DFT results

Within optB88-vdW//rev-vdW-DF2, the HF* → F* + H* step on Si-terminated RhSi(011), a MnP-type structure indexed with b < a < c (remark: not checked against measurements) is found to have an energy of reaction with all species adsorbed separately of -1.68 eV.
The etch step (*Si)SiF3 + HF(g) → *SiH + SiF4(g) (HF breaking the last Si-Si back bond; once the site has reacted with 2 HF) on Si(110) with a single hydrogen atom chemisorbed on each first-layer silicon atom (1.25 nm² surface cell) was studied in HSE06-D3(BJ)//r2SCAN+rVV10 with a CCSD(T) cluster correction (remark: not checked against measurements; may include the relief of strain in an etched pit), where its reaction energy from separated reactants to separated products equals -2.65 eV, its reaction energy from separated reactants to adsorbed products equals -2.89 eV and its energy required to desorb the volatile reaction product equals 0.24 eV.
Within rev-vdW-DF2, the reaction Zr(Cp)* → Zr* + (Cp)* on Si-terminated ZrSi2(021) (axes c < a < b) (remark: this method puts whole depositions too far uphill) is found to have an energy of reaction with all species adsorbed separately of 1.87 eV.
the elementary step Ni(C2H5)Cl* → Ni(C2H4)Cl* + H* at the Al/Ni-terminated (110) surface of NiAl was studied in RPBE//rev-vdW-DF2 (remark: this method puts whole depositions too far uphill), where its energy of reaction with all species adsorbed separately equals -0.13 eV.